Within ωB97M-V/SMD//B3LYP-D4 with no outer waters, the aqueous conversion of [HgBr(H2O)4]⁺ (distorted square pyramidal, singlet) to [HgBr(H2O)3]⁺ (tetrahedral, singlet) (liquid water as the balancing species) (remark: not checked against measurements) is found to have a standard Gibbs energy difference (products − reactants) at 25 °C of 1.7 kJ/mol. the aqueous conversion of [Zr(C4H4O6)(OH)(H2O)4]⁺ (pentagonal bipyramidal, singlet, ligand bound by 1 alcohol O and 1 carboxyl O, protonated at alcohol O and carboxyl O) to [Zr(C4H4O6)(OH)(H2O)5]⁺ (square antiprismatic, singlet, ligand bound by 1 alcohol O and 1 carboxyl O, protonated at alcohol O and carboxyl O) (balanced by liquid water; ligand, in any protonation state: L-tartrate) was studied in ωB97M-V/SMD//B3LYP-D4 with 12 explicit outer waters and a learned potential's vibrations (remark: not checked against measurements; unsure by about 10 kJ/mol), where its standard Gibbs energy difference (products − reactants) at 25 °C equals 17.0 kJ/mol. Within LC-ωPBE-D3(BJ)/SMD//B3LYP-D4 with no outer waters, the aqueous conversion of [Mn(C6H5O2)(H2O)4]⁺ (octahedral, sextet, ligand bound by 1 phenolic O and 1 phenolic OH, protonated at coordinated phenolic O) to [Mn(C6H5O2)(H2O)3]⁺ (trigonal bipyramidal, sextet, ligand bound by 1 phenolic O and 1 phenolic OH, protonated at coordinated phenolic O) (balanced by liquid water; ligand, in any protonation state: catecholate) (remark: not checked against measurements) is found to have a standard Gibbs energy difference (products − reactants) at 25 °C of 10.9 kJ/mol. the aqueous conversion of [Hf(C2O4)2(OH)(H2O)2]⁻ (pentagonal bipyramidal, singlet, ligand bound by 4 carboxyl O) to [Hf(C2O4)2(OH)(H2O)3]⁻ (dodecahedral, singlet, ligand bound by 4 carboxyl O) (balanced by liquid water; ligand, in any protonation state: oxalate) was studied in LC-ωPBE-D3(BJ)/SMD//B3LYP-D4 with no outer waters (remark: not checked against measurements), where its standard Gibbs energy difference (products − reactants) at 25 °C equals 29.8 kJ/mol. the aqueous conversion of [WO(C7H4O3)(OH)2(H2O)] (distorted octahedral, singlet, ligand bound by 1 carboxyl O and 1 phenolic O) to [WO2(C7H5O3)(OH)] (square pyramidal, singlet, ligand bound by 1 carboxyl O and 1 phenolic O, protonated at carboxyl O) (balanced by liquid water; ligand, in any protonation state: salicylate) was studied in r²SCAN-D4/SMD//B3LYP-D4 with no outer waters (remark: not checked against measurements), where its standard Gibbs energy difference (products − reactants) at 25 °C equals 12.3 kJ/mol. the aqueous conversion of [Ca(C6H5O2)(H2O)5]⁺ (pentagonal bipyramidal, singlet, ligand bound by 1 phenolic O and 1 phenolic OH, protonated at coordinated phenolic O) to [Ca(C6H5O2)(H2O)6]⁺ (dodecahedral, singlet, ligand bound by 1 phenolic O and 1 phenolic OH, protonated at coordinated phenolic O) (balanced by liquid water; ligand, in any protonation state: catecholate) was studied in PBE0-D3(BJ)/SMD//B3LYP-D4 with no outer waters (remark: not checked against measurements), where its standard Gibbs energy difference (products − reactants) at 25 °C equals 6.7 kJ/mol. Within ωB97M-V/SMD//B3LYP-D4 with no outer waters, the aqueous conversion of [Au(C10H13N2O8)(OH)]⁻ (distorted square pyramidal, singlet, ligand bound by 2 amine N and 2 carboxyl O, protonated at carboxyl O) to [Au(C10H12N2O8)]⁻ (square planar, singlet, ligand bound by 2 amine N and 2 carboxyl O) (balanced by liquid water; ligand, in any protonation state: ethylenediaminetetraacetate) (remark: not checked against measurements) is found to have a standard Gibbs energy difference (products − reactants) at 25 °C of -11.1 kJ/mol. Within LC-ωPBE-D3(BJ)/SMD//B3LYP-D4 with no outer waters, the aqueous conversion of [Ba(H2PO4)(H2O)8]⁺ (capped square antiprismatic, singlet, ligand bound by 1 phosphoryl O, protonated at phosphoryl O ×2) to [Ba(H2PO4)(H2O)7]⁺ (dodecahedral, singlet, ligand bound by 1 phosphoryl OH, protonated at coordinated phosphoryl O and phosphoryl O) (balanced by liquid water; ligand, in any protonation state: phosphate) (remark: not checked against measurements) is found to have a standard Gibbs energy difference (products − reactants) at 25 °C of -14.2 kJ/mol.